DFT results

compound & system & theory & remark & result \\
\hline
amorphous In-Ga-Zn oxide (In:Ga:Zn = 1:1:2) & In atom (neighbours O at 2.10, 2.11, 2.12, 2.14 and 2.36 Å; nearest metal Ga at 3.22 Å; 4.22 Å from the defect) at an O vacancy holding one H (charge 0; as H on metal; the missing O was bonded to 1 In, 1 Ga and 2 Zn; nearest metals In at 2.0 Å, In at 2.0 Å, Zn at 2.1 Å, Ga at 2.6 Å and Zn at 3.3 Å) & LAK on r2SCAN geometries & a learned potential made the glass; it may ionize in a larger cell; this form is never the stable one in HSE06 & atomic s spin population ρ_s in the PAW sphere 0.005 electrons; p-electron spin moment of the atom within its PAW sphere 0.001 electrons; atomic d spin population ρ_d within the PAW radius 0.000 electrons \\
amorphous In-Ga mixed oxide with a molar In-to-Ga ratio of 1:1 & O atom (neighbours Ga at 1.84 Å (which has 4 O), Ga at 1.87 Å (4 O), In at 2.16 Å (5 O); 2.34 Å from the defect) at interstitial H (charge 0; as H on metal; nearest metals Ga at 1.9 Å, Ga at 2.5 Å, In at 2.7 Å, Ga at 2.7 Å and In at 2.7 Å) & HSE06 on r2SCAN geometries & a learned potential made the glass; this form is never the stable one in HSE06 & atomic s spin population ρ_s in the PAW sphere 0.004 electrons; p-electron spin moment of the atom within its PAW sphere 0.054 electrons \\
amorphous Ga2O3 (a-Ga2O3) & O atom (neighbours Ga at 1.85 Å (which has 4 O), Ga at 1.86 Å (4 O), Ga at 1.99 Å (4 O); 3.24 Å from the defect) at an O vacancy holding two H (charge +1; as one H on metal and a hydroxyl; the missing O was bonded to 3 Ga; nearest metals Ga at 1.9 Å, Ga at 1.9 Å, Ga at 2.5 Å, Ga at 3.3 Å and Ga at 3.5 Å) & LAK on r2SCAN geometries & a learned potential made the glass; this form is never the stable one in HSE06 & atomic s spin population ρ_s in the PAW sphere 0.016 electrons; p-electron spin moment of the atom within its PAW sphere 0.065 electrons \\
amorphous InGaZnO4 & O atom (neighbours Ga at 1.85 Å (which has 4 O), Ga at 1.88 Å (5 O), In at 2.27 Å (4 O); 2.61 Å from the defect) at an O vacancy (charge +1; the missing O was bonded to 2 In, 1 Ga and 1 Zn; nearest metals In at 2.0 Å, Zn at 2.2 Å, Ga at 2.3 Å, In at 2.8 Å and Zn at 3.2 Å) & r²SCAN & a learned potential made the glass; it may ionize in a larger cell; this form is never the stable one in HSE06 & atomic s spin population ρ_s in the PAW sphere 0.009 electrons; p-electron spin moment of the atom within its PAW sphere 0.030 electrons \\
amorphous oxide with a metal composition of In:Ga:Zn = 1:3:2 & H atom (neighbours Ga at 1.56 Å (which has 3 O), Ga at 1.95 Å (3 O); nearest O at 2.52 and 2.66 Å) at an O vacancy holding one H (charge 0; as H on metal; the missing O was bonded to 2 Ga and 1 Zn; nearest metals Ga at 1.7 Å, Zn at 1.9 Å, Ga at 1.9 Å, Ga at 2.9 Å and Zn at 3.5 Å) & HSE06 on r2SCAN geometries & a learned potential made the glass; this form is never the stable one in HSE06 & atomic s spin population ρ_s in the PAW sphere 0.026 electrons \\
amorphous In-Ga mixed oxide with a molar In-to-Ga ratio of 1:5 & O atom (neighbours Ga at 1.84 Å (which has 3 O), Ga at 1.88 Å (4 O), In at 2.20 Å (5 O); 2.05 Å from the defect) at an O vacancy (charge +1; the missing O was bonded to 1 In and 2 Ga; nearest metals Ga at 1.5 Å, Ga at 2.0 Å, In at 2.5 Å, Ga at 3.3 Å and Ga at 3.6 Å) & HSE06 on r2SCAN geometries & a learned potential made the glass; this form is never the stable one in HSE06 & atomic s spin population ρ_s in the PAW sphere 0.007 electrons; p-electron spin moment of the atom within its PAW sphere 0.071 electrons \\
amorphous Ga-Zn oxide (Ga:Zn = 1:1) & Ga atom (neighbours O at 1.83, 1.85, 1.86 and 1.92 Å; nearest metal Zn at 2.93 Å; 6.03 Å from the defect) at an O vacancy holding one H (charge 0; as H on metal; the missing O was bonded to 3 Ga; nearest metals Ga at 1.8 Å, Ga at 1.9 Å, Ga at 2.3 Å, Zn at 3.1 Å and Zn at 3.2 Å) & LAK on r2SCAN geometries & a learned potential made the glass; this form is never the stable one in HSE06 & atomic s spin population ρ_s in the PAW sphere -0.001 electrons; p-electron spin moment of the atom within its PAW sphere -0.002 electrons; atomic d spin population ρ_d within the PAW radius 0.000 electrons \\
amorphous oxide with a metal composition of In:Ga:Zn = 1:4:1 & Ga atom (neighbours O at 1.81, 1.83 and 1.88 Å; nearest metal Zn at 2.96 Å; 2.09 Å from the defect) with the most spin in its sphere at interstitial H (charge 0; as a hydroxyl; nearest metals Ga at 2.1 Å, Ga at 2.4 Å, Zn at 2.4 Å, Ga at 2.6 Å and Ga at 3.3 Å) & LAK on r2SCAN geometries & a learned potential made the glass; it may ionize in a larger cell; this form is never the stable one in HSE06 & atomic s spin population ρ_s in the PAW sphere 0.112 electrons; p-electron spin moment of the atom within its PAW sphere 0.113 electrons; atomic d spin population ρ_d within the PAW radius 0.011 electrons \\
amorphous In2O3 (a-In2O3) & O atom (neighbours In at 2.04 Å (which has 3 O), In at 2.10 Å (5 O), In at 2.27 Å (5 O); 3.08 Å from the defect) at an O vacancy (charge +1; the missing O was bonded to 4 In; nearest metals In at 1.9 Å, In at 2.2 Å, In at 2.2 Å, In at 2.7 Å and In at 4.0 Å) & r²SCAN & a learned potential made the glass; it may ionize in a larger cell; this form is never the stable one in HSE06 & atomic s spin population ρ_s in the PAW sphere 0.004 electrons; p-electron spin moment of the atom within its PAW sphere 0.050 electrons \\
amorphous In-Ga oxide (In:Ga = 2:1) & In atom (neighbours O at 2.06, 2.09, 2.17, 2.17 and 2.46 Å; nearest metal Ga at 3.11 Å; 3.68 Å from the defect) at an O vacancy holding one H (charge 0; as H on metal; the missing O was bonded to 2 In and 1 Ga; nearest metals In at 1.9 Å, In at 2.0 Å, Ga at 2.7 Å, In at 3.4 Å and In at 3.6 Å) & r²SCAN & a learned potential made the glass; it may ionize in a larger cell; this form is never the stable one in HSE06 & atomic s spin population ρ_s in the PAW sphere 0.007 electrons; p-electron spin moment of the atom within its PAW sphere 0.015 electrons; atomic d spin population ρ_d within the PAW radius 0.009 electrons \\
amorphous In-Ga-Zn oxide (In:Ga:Zn = 2:3:1) & In atom (neighbours O at 2.07, 2.08, 2.11, 2.14 and 2.19 Å; nearest metal Ga at 3.14 Å; 5.97 Å from the defect) at an O vacancy holding one H (charge 0; as H on metal; the missing O was bonded to 1 In and 2 Ga; nearest metals In at 2.0 Å, Zn at 2.2 Å, In at 3.1 Å, Ga at 3.2 Å and Ga at 3.2 Å) & LAK on r2SCAN geometries & a learned potential made the glass; this form is never the stable one in HSE06 & atomic s spin population ρ_s in the PAW sphere 0.001 electrons; p-electron spin moment of the atom within its PAW sphere -0.002 electrons; atomic d spin population ρ_d within the PAW radius -0.001 electrons \\
amorphous oxide with a metal composition of In:Ga:Zn = 3:2:1 & In atom (neighbours O at 2.03, 2.07, 2.11 and 2.17 Å; nearest metal Ga at 3.24 Å; 4.17 Å from the defect) at an O vacancy (charge +1; the missing O was bonded to 1 In, 2 Ga and 1 Zn; nearest metals In at 2.0 Å, Ga at 2.0 Å, Zn at 2.5 Å, Ga at 2.5 Å and Ga at 3.5 Å) & r²SCAN & a learned potential made the glass; this form is never the stable one in HSE06 & atomic s spin population ρ_s in the PAW sphere -0.001 electrons; p-electron spin moment of the atom within its PAW sphere -0.002 electrons; atomic d spin population ρ_d within the PAW radius 0.000 electrons \\
amorphous Ga-Zn mixed oxide with a molar Ga-to-Zn ratio of 1:5 & H atom (neighbours Zn at 1.68 Å (which has 3 O), Zn at 1.83 Å (4 O); nearest O at 2.45 and 2.61 Å) at interstitial H (charge 0; as H on metal; nearest metals Zn at 1.7 Å, Zn at 1.8 Å, Zn at 3.0 Å, Zn at 3.1 Å and Zn at 3.3 Å) & r²SCAN & a learned potential made the glass; this form is never the stable one in HSE06 & atomic s spin population ρ_s in the PAW sphere 0.125 electrons \\
amorphous Ga-Zn mixed oxide with a molar Ga-to-Zn ratio of 1:2 & Zn atom (neighbours O at 2.01, 2.01 and 2.13 Å; nearest metal Ga at 2.68 Å; 3.33 Å from the defect) at an O vacancy holding one H (charge 0; as H on metal; the missing O was bonded to 2 Ga and 2 Zn; nearest metals Ga at 1.8 Å, Zn at 2.6 Å, Zn at 2.8 Å, Zn at 3.3 Å and Ga at 3.4 Å) & LAK on r2SCAN geometries & a learned potential made the glass; this form is never the stable one in HSE06 & atomic s spin population ρ_s in the PAW sphere 0.058 electrons; p-electron spin moment of the atom within its PAW sphere 0.053 electrons; atomic d spin population ρ_d within the PAW radius 0.010 electrons \\
amorphous Ga-Zn mixed oxide with a molar Ga-to-Zn ratio of 2:1 & Zn atom (neighbours O at 1.94, 1.99, 2.02 and 2.02 Å; nearest metal Zn at 2.89 Å; 4.64 Å from the defect) at an O vacancy (charge +1; the missing O was bonded to 2 Ga and 1 Zn; nearest metals Ga at 1.5 Å, Zn at 2.3 Å, Ga at 2.4 Å, Ga at 3.0 Å and Ga at 3.1 Å) & r²SCAN & a learned potential made the glass; this form is never the stable one in HSE06 & atomic s spin population ρ_s in the PAW sphere 0.003 electrons; p-electron spin moment of the atom within its PAW sphere 0.002 electrons; atomic d spin population ρ_d within the PAW radius 0.002 electrons \\
amorphous In-Zn oxide (In:Zn = 1:5) & H atom (neighbours Zn at 1.67 Å (which has 4 O), Zn at 1.73 Å (4 O); nearest O at 2.18 and 2.38 Å) with the most spin in its sphere at interstitial H (charge 0; as H on metal; nearest metals Zn at 1.7 Å, Zn at 1.7 Å, Zn at 2.6 Å, Zn at 2.8 Å and Zn at 2.9 Å) & HSE06 on r2SCAN geometries & a learned potential made the glass; this form is never the stable one in HSE06 & atomic s spin population ρ_s in the PAW sphere 0.205 electrons \\
amorphous In-Ga-Zn oxide (In:Ga:Zn = 2:1:2) & In atom (neighbours O at 2.08, 2.09, 2.11, 2.28 and 2.34 Å; nearest metal Zn at 3.04 Å; 4.16 Å from the defect) at an O vacancy (charge +1; the missing O was bonded to 1 In and 3 Zn; nearest metals Zn at 1.5 Å, Zn at 2.1 Å, In at 2.5 Å, Zn at 3.5 Å and Ga at 3.6 Å) & r²SCAN & a learned potential made the glass; it may ionize in a larger cell; this form is never the stable one in HSE06 & atomic s spin population ρ_s in the PAW sphere 0.003 electrons; p-electron spin moment of the atom within its PAW sphere 0.000 electrons; atomic d spin population ρ_d within the PAW radius 0.000 electrons \\
amorphous In-Zn mixed oxide with a molar In-to-Zn ratio of 1:1 & O atom (neighbours Zn at 1.97 Å (which has 4 O), Zn at 1.99 Å (5 O), In at 2.21 Å (6 O), In at 2.29 Å (6 O); 2.65 Å from the defect) at interstitial H (charge 0; as H on metal; nearest metals Zn at 1.8 Å, Zn at 1.8 Å, Zn at 2.9 Å, Zn at 3.1 Å and In at 3.6 Å) & LAK on r2SCAN geometries & a learned potential made the glass; this form is never the stable one in HSE06 & atomic s spin population ρ_s in the PAW sphere 0.003 electrons; p-electron spin moment of the atom within its PAW sphere 0.071 electrons \\
amorphous Ga-Zn mixed oxide with a molar Ga-to-Zn ratio of 5:1 & O atom (neighbours Ga at 1.93 Å (which has 4 O), Ga at 1.94 Å (4 O), Ga at 2.13 Å (4 O), Ga at 2.16 Å (4 O); 1.75 Å from the defect) at an O vacancy (charge +1; the missing O was bonded to 2 Ga and 2 Zn; nearest metals Ga at 2.0 Å, Ga at 2.1 Å, Zn at 2.5 Å, Zn at 2.7 Å and Ga at 3.1 Å) & LAK on r2SCAN geometries & a learned potential made the glass; this form is never the stable one in HSE06 & atomic s spin population ρ_s in the PAW sphere 0.024 electrons; p-electron spin moment of the atom within its PAW sphere 0.055 electrons \\
amorphous oxide with a metal composition of In:Ga:Zn = 2:2:1 & Ga atom (neighbours O at 1.83, 1.93, 1.93, 2.00 and 2.09 Å; nearest metal In at 3.06 Å; 4.19 Å from the defect) at interstitial H (charge 0; as H on metal; nearest metals Zn at 1.7 Å, Ga at 1.9 Å, In at 2.9 Å, Ga at 3.1 Å and In at 3.1 Å) & r²SCAN & a learned potential made the glass; the structure isn't a minimum in HSE06; this form is never the stable one in HSE06 & atomic s spin population ρ_s in the PAW sphere -0.002 electrons; p-electron spin moment of the atom within its PAW sphere -0.001 electrons; atomic d spin population ρ_d within the PAW radius 0.001 electrons \\
amorphous In-Ga mixed oxide with a molar In-to-Ga ratio of 1:2 & H atom (neighbours Ga at 1.61 Å (which has 4 O), In at 2.11 Å (3 O); nearest O at 2.44 and 2.56 Å) at an O vacancy holding one H (charge 0; as H on metal; the missing O was bonded to 1 In and 3 Ga; nearest metals Ga at 2.1 Å, In at 2.1 Å, Ga at 2.3 Å, Ga at 2.4 Å and Ga at 3.3 Å) & LAK on r2SCAN geometries & a learned potential made the glass; this form is never the stable one in HSE06 & atomic s spin population ρ_s in the PAW sphere 0.013 electrons \\
amorphous oxide with a metal composition of In:Ga:Zn = 1:2:1 & Zn atom (neighbours O at 1.92, 1.95, 2.11 and 2.34 Å; H at 1.78 Å; nearest metal In at 3.22 Å; 1.78 Å from the defect) at interstitial H (charge 0; as H on metal; nearest metals Zn at 1.8 Å, Ga at 2.5 Å, Ga at 2.9 Å, Ga at 3.0 Å and Ga at 3.1 Å) & HSE06 on r2SCAN geometries & a learned potential made the glass; this form is never the stable one in HSE06 & atomic s spin population ρ_s in the PAW sphere -0.001 electrons; p-electron spin moment of the atom within its PAW sphere 0.020 electrons; atomic d spin population ρ_d within the PAW radius 0.043 electrons \\
amorphous In-Ga mixed oxide with a molar In-to-Ga ratio of 3:1 & In atom (neighbours O at 2.10, 2.13, 2.16, 2.26, 2.27 and 2.29 Å; nearest metal In at 3.13 Å; 4.31 Å from the defect) at an O vacancy (charge +1; the missing O was bonded to 1 In and 2 Ga; nearest metals Ga at 1.7 Å, In at 2.1 Å, Ga at 2.1 Å, Ga at 3.2 Å and In at 3.2 Å) & HSE06 on r2SCAN geometries & a learned potential made the glass; this form is never the stable one in HSE06 & atomic s spin population ρ_s in the PAW sphere 0.003 electrons; p-electron spin moment of the atom within its PAW sphere 0.002 electrons; atomic d spin population ρ_d within the PAW radius 0.001 electrons \\
amorphous oxide with a metal composition of In:Ga:Zn = 1:3:6 & Ga atom (neighbours O at 1.83, 1.84 and 1.88 Å; nearest metal Zn at 2.92 Å; 1.84 Å from the defect) with the most spin in its sphere at an O vacancy (charge +1; the missing O was bonded to 1 In, 1 Ga and 2 Zn; nearest metals Ga at 1.8 Å, In at 2.0 Å, Zn at 2.1 Å, Zn at 2.1 Å and Zn at 3.5 Å) & HSE06 on r2SCAN geometries & a learned potential made the glass; this form is never the stable one in HSE06 & atomic s spin population ρ_s in the PAW sphere 0.097 electrons; p-electron spin moment of the atom within its PAW sphere 0.098 electrons; atomic d spin population ρ_d within the PAW radius 0.011 electrons \\